Simulation summary

HSE predicts that C on O's site with added H near the interface of amorphous Al2O3 on amorphous InGaZnO4 (1.2 Å into the amorphous InGaZnO4 from interface 1) (remark: one site in one model; includes a wider rearrangement of the stack; an unsure charge correction; its depth differs with its charge; the passivant doesn't stay bonded at the defect; not checked against measurements) has a hydrogen binding energy with respect to interstitial H 4.7 Å into amorphous InGaZnO$_4$ (positive = bound), Fermi level at the valence-band maximum of amorphous InGaZnO$_4$ of -0.79 eV and a H dissociation energy to interstitial H 4.7 Å into a-InGaZnO$_4$, E$_F$ at mid-gap of a-InGaZnO$_4$ of -0.79 eV.